DFT results

Calculations on TiWO₅ [Pmc2₁] with DFT (PBEsol) (remark: without LO-TO splitting) yield a top optical phonon of 1019 cm⁻¹.
With SevenNet-l3i5 (machine-learned potential), we obtain for BaSr₄Y₄ [I4/mmm] (remark: without LO-TO splitting) a top optical phonon of 95 cm⁻¹.
With PET-OMat-S (machine-learned potential), we obtain for Sr₂Zn₂SiGe [P-6m2] (remark: without LO-TO splitting) a top optical phonon of 273 cm⁻¹.
Calculations on C₁₄H₉I [Pnma] (under 1.5 GPa) with PET-OMAD-S+D3(BJ) (machine-learned potential) (remark: without LO-TO splitting) yield a top optical phonon of 3101 cm⁻¹.
With DFT (PBEsol), we obtain for KYIn₂Cl₆ [R3] (remark: without LO-TO splitting) a top optical phonon of 259 cm⁻¹.
With DFT (PBEsol), we obtain for Li₃CuI₄ [Amm2] (remark: without LO-TO splitting) a top optical phonon of 342 cm⁻¹.
Calculations on In₂GaP₃ [C2/m] with PET-OMat-S (machine-learned potential) (remark: without LO-TO splitting) yield a top optical phonon of 421 cm⁻¹.
Calculations on ordered PdSe₀.₅S₁.₅ [P2₁] with rVV10 (remark: without LO-TO splitting) yield a top optical phonon of 430 cm⁻¹.
With DFT (PBEsol), we obtain for HfWTi₂Si₄ [Pmm2] (remark: without LO-TO splitting) a top optical phonon of 429 cm⁻¹.
With PET-OMat-S (machine-learned potential), we obtain for CdPbHg₄Zn₂Te₈ [Cm] (remark: without LO-TO splitting) a top optical phonon of 169 cm⁻¹.
With DFT-LDA, we obtain for K₂TeCl₄I₂ [I4/mmm] (remark: without LO-TO splitting) a top optical phonon of 287 cm⁻¹.
Calculations on Al₂Mo₅ [C2/m] with DFT (PBEsol) (remark: without LO-TO splitting) yield a top optical phonon of 342 cm⁻¹.
Calculations on CdMg2ZnS4 [P3m1] with optPBE-vdW (remark: without LO-TO splitting) yield a top optical phonon of 376 cm⁻¹.
With PET-OMat-S (machine-learned potential), we obtain for Ag₅Ga₂ [P-1] (remark: without LO-TO splitting) a top optical phonon of 146 cm⁻¹.
Calculations on HfTa₂SiC₄ [P3m1] with HSE06 hybrid DFT (remark: without LO-TO splitting) yield a top optical phonon of 725 cm⁻¹.
Calculations on Co2PtAl4 [R-3m] with EAM (force field) (remark: without LO-TO splitting) yield a top optical phonon of 293 cm⁻¹.